Task: estimate the r2SCAN meta-GGA result for CsTaB₂O₆ [Pmn2₁].
Answer: crystallographic density Dx 4.90 g/cm³, energy relative to competing phases -35 meV per atom and cohesive energy (E_coh) 6.60 eV per atom

Q: What does r2SCAN+rVV10 give for LiBi₃O₄I₂ [Cmcm]?
A: The crystallographic density Dx is 7.68 g/cm³, the energy relative to competing phases is -40 meV per atom and the cohesive energy (E_coh) is 3.72 eV per atom.

Q: What does r2SCAN+U+rVV10 give for AgFeCl₆ [P2/m]?
A: The crystallographic density Dx is 3.29 g/cm³ and the energy relative to competing phases is 40 meV per atom.

Task: estimate the r2SCAN meta-GGA result for TlBa2BiTe4 [Cmmm].
Answer: crystallographic density Dx 6.14 g/cm³

Task: estimate the r2SCAN meta-GGA result for lanthanum tantalate (LaTaO₄) [I4₁/amd].
Answer: crystallographic density Dx 6.42 g/cm³, energy relative to competing phases 103 meV per atom and cohesive energy (E_coh) 7.27 eV per atom

Q: What does r2SCAN+rVV10 give for LiAsSe2 [P21/c]?
A: The crystallographic density Dx is 4.46 g/cm³, the energy relative to competing phases is 25 meV per atom and the cohesive energy (E_coh) is 3.14 eV per atom.

Q: What does r2SCAN meta-GGA give for Li₂BaCaN₂ [P-4m2]?
A: The crystallographic density Dx is 3.42 g/cm³, the energy relative to competing phases is 22 meV per atom and the cohesive energy (E_coh) is 3.44 eV per atom.

Task: estimate the r2SCAN+rVV10 result for Cs2TaI7 [Fm-3m].
Answer: crystallographic density Dx 4.34 g/cm³, energy relative to competing phases 192 meV per atom and cohesive energy (E_coh) 2.88 eV per atom

Task: estimate the r2SCAN meta-GGA result for YNiPtSnSi [P4/nmm].
Answer: crystallographic density Dx 8.99 g/cm³, cohesive energy (E_coh) 5.33 eV per atom and DOS at the Fermi level 0.534 per eV per atom

Task: estimate the DFT (PBE) result for beryllium carbonate (BeCO₃) [Pna2₁].
Answer: crystallographic density Dx 2.08 g/cm³, energy relative to competing phases 44 meV per atom and cohesive energy (E_coh) 6.05 eV per atom

Task: estimate the r2SCAN+rVV10 result for Cs₂IBr₅ [P2₁/m].
Answer: crystallographic density Dx 4.24 g/cm³, energy relative to competing phases -2 meV per atom and cohesive energy (E_coh) 2.42 eV per atom

Q: What does r2SCAN+U give for Ba₂MnSbO₆ [I4/mmm]?
A: The crystallographic density Dx is 6.74 g/cm³.

Q: What does r2SCAN+D4 give for AsClF8 [C2/c]?
A: The crystallographic density Dx is 3.06 g/cm³ and the energy relative to competing phases is -52 meV per atom.
Measurements on AsClF8 (monoclinic) find a density of 2.874 g/cm³ (single crystal, X-ray density, single-crystal X-ray diffraction).

Q: What does r2SCAN+U give for lithium manganese oxide (LiMn₂O₄) [Imma]?
A: The crystallographic density Dx is 4.26 g/cm³ and the energy relative to competing phases is 3 meV per atom.
Experimentally, LiMn2O4 (Fd-3m) has a density of 4210 kg/m³ (298 K).

Task: estimate the r2SCAN meta-GGA result for NbBeGe [Pnma].
Answer: crystallographic density Dx 7.22 g/cm³, cohesive energy (E_coh) 5.01 eV per atom and DOS at the Fermi level 0.41 per eV per atom

Q: What does DFT (PBEsol) give for LaRu₂AsP [P4/nmm]?
A: The crystallographic density Dx is 8.40 g/cm³ and the DOS at the Fermi level is 0.51 per eV per atom.

Q: What does DFT (PBE) give for ScCo2Al [Fm-3m]?
A: The crystallographic density Dx is 5.93 g/cm³, the energy relative to competing phases is -29 meV per atom, the cohesive energy (E_coh) is 4.90 eV per atom and the DOS at the Fermi level is 0.13 per eV per atom.

Task: estimate the r2SCAN+U result for Rb₂CrF₄ [P2₁/c].
Answer: crystallographic density Dx 3.76 g/cm³ and energy relative to competing phases 85 meV per atom

Q: What does r2SCAN+rVV10 give for Na₈Li₁₅F₂₃ [P-1]?
A: The crystallographic density Dx is 2.62 g/cm³ and the cohesive energy (E_coh) is 4.22 eV per atom.

Q: What does r2SCAN meta-GGA give for ZrBe₂Si₂ [P-3m1] (nonmagnetic calculation)?
A: The crystallographic density Dx is 3.73 g/cm³, the cohesive energy (E_coh) is 4.78 eV per atom and the DOS at the Fermi level is 0.18 per eV per atom.

Task: estimate the DFT (PBEsol) result for Rb₂Pb₂S₃ [I2₁3].
Answer: crystallographic density Dx 4.50 g/cm³

Q: What does r2SCAN+rVV10 give for WMoS₄ [Pm]?
A: The crystallographic density Dx is 6.25 g/cm³ and the cohesive energy (E_coh) is 5.41 eV per atom.

Q: What does r2SCAN meta-GGA give for GdLuAl₂ [P4/mmm]?
A: The crystallographic density Dx is 7.08 g/cm³, the cohesive energy (E_coh) is 4.29 eV per atom and the DOS at the Fermi level is 0.36 per eV per atom.

Task: estimate the r2SCAN+U result for yttrium chromate(VI) (Y₂Cr₃O₁₂) [I-4] (nonmagnetic calculation).
Answer: crystallographic density Dx 2.07 g/cm³

Task: estimate the DFT (PBE) result for La₂WO₆ [P-3m1].
Answer: crystallographic density Dx 8.13 g/cm³, energy relative to competing phases 150 meV per atom and cohesive energy (E_coh) 6.84 eV per atom

Q: What does r2SCAN meta-GGA give for CsAgF₆ [R-3] (nonmagnetic calculation)?
A: The crystallographic density Dx is 4.21 g/cm³ and the cohesive energy (E_coh) is 2.63 eV per atom.

Q: What does r2SCAN meta-GGA give for Ho₃Al₂ [P4₂/mnm]?
A: The crystallographic density Dx is 7.23 g/cm³, the energy relative to competing phases is 19 meV per atom and the DOS at the Fermi level is 0.73 per eV per atom.
As measured, Ho3Al2 (phase not stated) has a density of 7.232 g/cm³ (X-ray density).

Task: estimate the r2SCAN meta-GGA result for FeCrTiS₄ [Imma].
Answer: crystallographic density Dx 3.70 g/cm³, energy relative to competing phases 27 meV per atom, cohesive energy (E_coh) 4.63 eV per atom and DOS at the Fermi level 0.08 per eV per atom

Q: What does r2SCAN meta-GGA give for Ba₂SrTi₃O₉ [Cmc2₁]?
A: The crystallographic density Dx is 5.53 g/cm³, the energy relative to competing phases is 26 meV per atom and the cohesive energy (E_coh) is 6.43 eV per atom.

Q: What does r2SCAN+rVV10 give for Y2MgSe4 [Fd-3m]?
A: The crystallographic density Dx is 4.42 g/cm³ and the cohesive energy (E_coh) is 5.02 eV per atom.

Q: What does r2SCAN meta-GGA give for sodium tetrafluoroborate (NaBF₄) [Pnma]?
A: The crystallographic density Dx is 2.72 g/cm³ and the cohesive energy (E_coh) is 4.96 eV per atom.
As measured, NaBF4 (Cmcm) has a density of 2.47 g/cm³ (293.15 K).

Task: estimate the r2SCAN meta-GGA result for lithium fluoride (LiF) [P-6m2].
Answer: crystallographic density Dx 2.70 g/cm³, energy relative to competing phases 31 meV per atom and cohesive energy (E_coh) 4.37 eV per atom
In experiments on LiF (Fm-3m), the cohesive energy is 849 kJ/mol (enthalpy of atomization). In experiments on LiF (cubic, Fm-3m), the density is 2.635 g/cm³ (293 K).